(001)-oriented Au3La2Pd2 surface (space group C2/m, #12), d_slab = 20.1 Å by PET-OMAD-S (machine-learned potential) → γ_surf 1.08 J/m²